With TASK, we obtain for an interstitial O atom close to the interface of amorphous HfO2 with single-layer WS2 (0.1 Å into the monolayer WS2 from interface 1, bonded to 1 S at charge 0, bonded to 1 H + 1 Hf at charge -2) (remark: one site in one model; one charge is only metastable; its depth differs with its charge; the same calculation in HSE06 missed its lab check) a CTL (0/-1) referenced to the VBM of single-layer WS2 of 1.99 eV.